elementary step SiH$_2$I$_2$* → SiHI$_2$* + H* on tetragonal WSi$_2$(112) (Si termination) with CO pre-adsorbed at 9.6 per nm², slab area 1.24 × 10⁻¹⁴ cm² per cell by harmonic transition-state theory on r2SCAN+rVV10//rev-vdW-DF2 (remark: the same calculation in rev-vdW-DF2 missed its lab check on clean surfaces' barriers; the layer has a lower arrangement that the search missed; the surface itself rearranges; counts from the reactant's rearranged layer; the search may have missed a lower arrangement of the layer; may include a further rebuilding of the surface; the layer is metastable; only an estimate, as no saddle converged) → log₁₀ of the reaction probability per gas-surface collision at 300 °C, without blocking by the layer -18.6
2H-AlN, defect pair of Y substituting for Al and Be substituting for Al, charge 0, spin 1/2, about C1 symmetry, nucleus: Al with 4 N at 1.88 to 1.90 Å, 4.37 Å from the atom with the most spin by r2SCAN on HSE06 geometries (remark: the isotropic part lacks core polarization) → isotropic component of the aluminum-27 hyperfine interaction 16.2 MHz, b(²⁷Al) = (A$_∥$ − A$_{iso}$)/2 4.11 MHz
cubic Y2O3 (Ia-3), N on O's site, net spin 2 μB at charge +3 and 1 μB at charge +2 by DFT-r2SCAN (remark: it has rearranged away from the named sites; one charge is never the lowest (negative U)) → generalised configuration coordinate offset ΔQ between the +3 and +2 charge states 2.40 amu^½ Å, maximum atomic displacement between charge states +3 and +2 0.18 Å
hydroxylated monoclinic HfO2(-111), with 2.3 terminal OH, 2.3 bridging OH and 2.3 H2O per nm², F atom (bonded to 2 Hf of the surface; accepting an H bond from O) of reacted hexafluorobutadiene (split into F (on Hf) and C4F5 (on O)), coverage 0.76 per nm² by r2SCAN ΔSCF on r2SCAN+rVV10 geometries (remark: not checked against measurements; other products may be lower) → gas-phase-referenced F 1s CLS (C$_4$F$_6$, F bonded to C, F–C 1.31 Å) -5.10 eV, initial-state part of the F 1s shift (relative to F bonded to C in gaseous C4F6, F-C 1.31 Å) -3.05 eV, final-state (screening) part of the F 1s shift (relative to F bonded to C in gaseous C4F6, F-C 1.31 Å) -2.05 eV
amorphous In-Ga-Zn-O (In:Ga:Zn = 1:1:2), O atom (of a hydroxyl; neighbours Zn at 2.04 Å (which has 5 O), Ga at 2.10 Å (5 O), Zn at 2.15 Å (5 O); H at 0.973 Å; 0.97 Å from the defect) at interstitial H (charge -1; as a hydroxyl; nearest metals Zn at 2.5 Å, Ga at 2.5 Å, Zn at 2.6 Å, Ga at 2.7 Å and Zn at 2.8 Å) by LAK ΔSCF on r2SCAN geometries (remark: a learned potential made the glass; metals trap two of the electrons, and in HSE06 such forms are almost never as stable as charge +1; includes a lasting rearrangement of the glass; without the cell's charged background, about 0.2 eV higher per unit of positive charge) → ΔBE(O 1s) relative to the O mean in the defect-free film 0.74 eV
gaseous SiHCl2, name: dichlorosilyl radical by binary-encounter-Bethe (BEB) theory on G0W0 levels//ωB97X-D3(BJ) (remark: not checked against measurements) → electron-impact total ionization cross section (TICS) at 70 eV 10.4 Å², electron-impact total ionization cross section (TICS) at 100 eV 9.79 Å², electron-impact total ionization cross section (TICS) at 200 eV 7.40 Å², electron-impact total ionization cross section (TICS) at 500 eV 4.16 Å², electron-impact total ionization cross section (TICS) at 1000 eV 2.48 Å²
gaseous GaCl2(dmae), name: dichloro(2-dimethylaminoethoxo)gallium by binary-encounter-Bethe (BEB) theory on G0W0 levels//ωB97X-D3(BJ) (remark: not checked against measurements) → peak position of the electron-impact ionization cross section 78 eV
tetragonal BaTiO3 (P4mm), Pd on Ba's site by DFT-HSE06 (remark: the perfect host is probably unstable at 0 K) → highest thermodynamically stable charge state 2 e
a-SiO_x with x = 1.75 (simulation cell: Si$_{40}$O$_{70}$), reaction Si-Si + H2 → Si-H + H-Si of one molecule with one Si-Si bond, at one 2.33 Å bond picked for a low transition state and as typical, with the attacked Si bonded to 3 O and 1 Si, and the leaving Si to 2 O and 2 Si at angles of 103°, 113° and 114° to the bond, with the molecule beside it, before it reacts by r2SCAN+rVV10 (remark: the glass is a bond-switching model) → atoms-in-molecules (AIM) charge on the Si undergoing attack 2.31 e, Bader effective charge of the departing Si atom 1.90 e, Bader charge on the attacking H atom of the molecule 0.00 e, net Bader charge on the transferring H 0.00 e
HfSiO4 (I41/amd), B on Si's site, net spin 1 μB at charge 0 and 0 μB at charge -1 by DD-r2SCAN (remark: such values missed their lab check) → emission bandwidth at 0 K for electron capture by a center of charge 0 0.59 eV
transition state of the gas-phase protolysis Si(CH3)(N(CH3)2)(OCH3)2 + CH3OH → Si(N(CH3)2)(OCH3)3 + CH4, S = 0 pathway by ωB97X-D3(BJ) → magnitude of ν$_{imag}$ 1268 cm-1, Si–H distance for the extra bond between the two reactants 1.87 Å, MBO of the extra Si–H bond between the two reactants 0.14, net Hirshfeld charge on the first reactant moiety -0.05 e
amorphous form of Ga$_2$O$_3$, O atom (bonded to 3 Ga; 2.45 Å from the defect) at an O vacancy holding one H (charge +1; as H on metal; the missing O was bonded to 3 Ga; nearest metals Ga at 2.0 Å, Ga at 2.0 Å, Ga at 2.2 Å, Ga at 3.1 Å and Ga at 3.3 Å) by HSE06 on r2SCAN geometries (remark: such values missed their lab check; a learned potential made the glass) → ¹⁷O C_Q 6.23 MHz
amorphous In-Zn-O with In:Zn = 1:1, In atom (neighbours O at 2.07, 2.08, 2.12, 2.14 and 2.18 Å; nearest metal Zn at 3.00 Å; 4.43 Å from the defect) at an O vacancy holding one H (charge 0; as H on metal; the missing O was bonded to 2 In and 1 Zn; nearest metals Zn at 1.9 Å, In at 2.1 Å, In at 2.9 Å, In at 3.2 Å and In at 3.4 Å) by DFT-r2SCAN (remark: a learned potential made the glass; it may ionize in a larger cell; this form is never the stable one in HSE06) → s-projected atomic spin population (PAW sphere) 0.004 electrons, p-orbital spin population in the atom's PAW sphere 0.003 electrons, d spin density integrated over the atom's PAW sphere 0.001 electrons
interstitial O at the asymmetric 35.4° grain boundary (1 -4 1)/(-11 -4 5) (Σ27) in fcc Ir, site ranked 112 of 123 from the most stable by a learned potential, 1.06 solute atoms per nm² by r2SCAN + Landauer transport (remark: this method missed its lab check on pure metals' clean boundaries) → excess specific resistance relative to the clean boundary 0.106 fΩ m², specific resistance (resistance × area) 0.728 fΩ m², mean reflection coefficient for electrons arriving from the (1 $\bar{4}$ 1) grain 60.1 %, mean reflection coefficient for electrons arriving from the ($\bar{1}$1 $\bar{4}$ 5) grain 59.3 %, Landauer G/A 0.8200 ×10¹⁵ S/m²
elementary step Si$_2$H$_6$_ad → 2 SiH$_3$_ad on Mo(321) with a Br precoverage of 6.3 × 10¹⁴ atoms/cm², slab area 1.11 × 10⁻¹⁴ cm² per cell by harmonic transition-state theory on RPBE//rev-vdW-DF2 (remark: the layer rearranges into a higher form than its reference, and a lower one may exist; the barrier may be far too high, as the path may not begin at the reactant's lowest pose; only an estimate, as no saddle converged) → log10(k$_{rev}$/s⁻¹) at 300 °C, per site at unit coverages -8.4
wurtzite GaN (P6$_3$mc), defect pair of In substituting for Ga and B substituting for Ga, charge +1, spin 1/2, about C1 symmetry, nucleus: Ga with 4 N at 1.91 to 1.93 Å, 1.93 Å from the atom with the most spin by PBEsol on HSE06 geometries → ⁶⁹Ga quadrupole coupling constant 9.93 MHz, integrated spin magnetization in the atom's Voronoi volume -0.001 electrons